| Crystal | Symmetry | System | Theory | Remark | Result |
|---|---|---|---|---|---|
| MoIrSi | No. 62 | - | revTPSS | - | density of states within about 0.4 eV of the Fermi level 0.698 states/eV per atom |
| TaMn4Al3 | No. 123 | titanium-on-tantalum substitution, substitution level 1/4 | r²SCAN | doubtful: the cells may be in different spin or electronic states, so their differences needn't come from the stated change | density of states within about 0.4 eV of the Fermi level 0.633 states/eV per atom; spin polarisation near the Fermi level -20.84 %; net spin moment of the cell 38.73 μB; largest spin moment on one atom 3.224 μB |
| SrGa6 | No. 123 | neutral interstitial strontium, supercell size: 28 atoms | r²SCAN | - | density of states within about 0.4 eV of the Fermi level 0.259 states/eV per atom |
| Mg3Y | No. 221 | neutral antisite yttrium on the magnesium sublattice, supercell size: 32 atoms | HSE06 | - | density of states within about 0.4 eV of the Fermi level 0.615 states/eV per atom |